## Cd4ZrCaSb4 (space group P2/m, No. 10)
DFT-PBEsol results
shortest Cd nearest-neighbour distance: 2.870 angstrom
longest Cd bond length in the first coordination shell: 3.147 angstrom

## AlGaInP3 (space group P3m1, No. 156), P3m1 configuration 2 prior to optimization
SevenNet-0 (machine-learned potential) results
enthalpy of formation: -0.41 eV atom⁻¹